Calculated properties

Ru2Al3 (I4/mmm), vacancy-mediated migration of osmium, Al-site species + V_Al pair, chemical-potential range cut off by elemental precipitation or spontaneous vacancies, stability against other compounds not imposed; RPBE on r²SCAN geometries (remark: the same calculation in r2SCAN missed its lab check; an upper bound; diffusion in real samples may be far faster); Ea for diffusion, equilibrium cv, Ru-rich: 2.13 eV; Ea for diffusion, equilibrium cv, Al-rich: 3.26 eV
amorphous In-Ga-Zn oxide (In:Ga:Zn = 1:3:6), O atom (bonded to 2 Ga and 2 Zn; 3.91 Å from the defect) at an O vacancy (charge 0; the missing O was bonded to 2 Ga and 1 Zn; nearest metals Ga at 1.0 Å, Ga at 2.0 Å, Zn at 2.4 Å, Zn at 3.1 Å and Zn at 3.6 Å); HSE06 on r²SCAN geometries (remark: such values missed their lab check; a learned potential made the glass); ¹⁷O quadrupolar coupling constant C_Q: 2.50 MHz
initially bare Mo(110), then modified (added Cl: 1.2 per nm²), recoil ejection of Cl from the surface, kick along the outward normal to the Cl atom, which has 3 Cl-Mo bonds to the surface and is outermost, 0.84 nm² cell at 0 K; PBEsol on r²SCAN geometries (remark: the same calculation in r2SCAN missed its lab check on differences between elements' cohesive energies); single-point removal energy of neutral Cl with no geometry optimization: 4.74 eV
reaction Co(acac)2* → Co(CH3C(O)CHC(CH2)O)(acac)* + H* on Co/Si-terminated CoSi(100) precovered with 20.5 Co per nm², 1.56 nm² cell, acac: acetylacetonate; harmonic transition-state theory on rev-vdW-DF2 (remark: this method missed its lab check on clean surfaces' barriers; may be too fast, as any rise to the separated fragments isn't counted); log10 k_fwd (s⁻¹) at 200 °C: 10.0; log10 k_fwd (s⁻¹) at 300 °C: 10.3; log10 k_fwd (s⁻¹) at 400 °C: 10.6; log₁₀ of the surface reaction probability per collision from the gas phase at 300 °C: 0.0
third intermediate in the aqueous cleavage of the Si-N bond of SiF3-NHSi(CH3)3 (a cluster model of SiCN) by acid hydrolysis with H3O⁺, 3 further explicit waters, etchant at 1 mol/L, associative path; at this point: adduct; ωB97M-V/SMD//B3LYP-D4; Si–N(leaving group) Wiberg bond index: 0.48; charge of the central Si in Knizia's intrinsic atomic orbital scheme: 2.01 e; IAO charge q(N) of the leaving atom: -0.93 e; Wiberg bond order of the new Si–O bond: 0.69
CH3OH adsorbed on Rh(211) with an Cl precoverage of 5.6 nm⁻², 1.07 nm² of surface per periodic cell; rev-vdW-DF2 (remark: this method missed its lab check on clean surfaces); adsorption energy (negative values indicate binding): -0.74 eV; coverage-induced change in adsorption energy from the clean surface (positive if weaker): 0.08 eV
MgO (Fm-3m), Ga on Mg's site next to Sc on Mg's site, charge +1, spin 1/2, about C2v symmetry, nucleus: Sc with 6 O at 2.09 to 2.12 Å, part of the defect, 3.07 Å from the atom with the most spin; hybrid DFT (HSE06) (remark: not checked against measurements; this charge is never the stable one); nuclear quadrupole coupling constant of ⁴⁵Sc: -7.42 MHz; η: 0.11
substitutionally Si-doped MgZnO2 (Pmc21), Si_Mg on 3.12% of the Mg sites, 6.6×10²⁰ cm⁻³, non-SOC calculation, ordered alloy host at its undoped r2SCAN lattice constants, periodic neutral impurity array; TASK on r²SCAN geometries (remark: not checked against measurements); EF − EC (undoped host with the same number of electrons in jellium): 1.033 eV
gaseous LaH(OiPr)2, name: hydridodiisopropoxolanthanum; binary-encounter-Bethe (BEB) theory on G0W0 levels//ωB97X-D3(BJ) (remark: not checked against measurements); kiz (Maxwellian, Te = 2 eV): 1.1e-15 m³/s; kiz (Maxwellian, Te = 3 eV): 7.6e-15 m³/s; kiz (Maxwellian, Te = 5 eV): 4.3e-14 m³/s; kiz (Maxwellian, Te = 10 eV): 2.1e-13 m³/s
the gas-phase dissociative electron attachment e⁻ + BMe2(CH2SiMe3) → BMe(CH2SiMe3) + CH3⁻; CCSD(T)//ωB97X-D3(BJ) (remark: not checked against measurements); thermochemical threshold at 0 K: 4.34 eV
C (Fd-3m), W_C, total magnetization (μB): 0 for q = +2, 1 for q = +1; DD-r²SCAN + one-dimensional multiphonon theory with HSE06 coupling (remark: such values missed their lab check badly, and real capture can be far faster); direct nonradiative multiphonon hole capture cross section at T = 300 K, initial charge state +1: 3.5e-23 cm²
monoclinic HfO2, nearest-neighbor F_O–Nb_Hf pair, charge +1, spin 1/2, on the O site with 3 Hf at a mean 2.08 Å, about C1 symmetry, nucleus: Nb with 6 O at 1.99 to 2.21 Å and 1 F at 2.22 Å, part of the defect and with the most spin; hybrid DFT (HSE06) (remark: not checked against measurements); ⁹³Nb quadrupole coupling constant e²Qq/h: 98.2 MHz; η: 0.89
aluminum interfacial diffusion at the coincidence-lattice interface of Cu(111) against Mo(110), domain matching at 10:8 surface unit cells, 5.3° twist, Mo carrying strains of 0.3% and -1.7%; RPBE (remark: the same calculation in r2SCAN missed its lab check; an idealized interface); migration energy of the Al–vacancy pair on Cu sites along [-101]: 0.74 eV; migration energy of the Al–vacancy pair on Cu sites along [1-21]: 0.67 eV
HCOOH* dissociation to HCOO* and H* on the PhEt-covered Ru(10-15) surface (1.8 PhEt/nm²), 1.69 nm² cell, PhEt: ethylbenzene; harmonic transition-state theory on optB88-vdW//rev-vdW-DF2 (remark: the same calculation in rev-vdW-DF2 missed its lab check on clean surfaces' barriers; any barrier to entering the layer is left out); decadic logarithm of the reactive sticking coefficient at 300 °C in the absence of blocking by the layer: 0.0
bare CoO(100) surface, reaction CoCl2(PMe3)* + PMe3(g) → CoCl2(PMe3)2* at a top Co atom (originally bonded to 5 O), simulation cell with a 1.42 nm² cross-section parallel to the surface; rev-vdW-DF2//r²SCAN+rVV10 (remark: not checked against measurements; includes a rearrangement of the surface; its electronic state is in doubt); ligand-uptake reaction energy: -0.78 eV
SiC (P63mc), 6H polytype, in tension along [0001], other stresses relaxed; HSE06 on r²SCAN geometries (remark: on a coarse k-mesh that may miss the band edges); energy gap Eg at the strain of maximum r2SCAN stress: 2.89 eV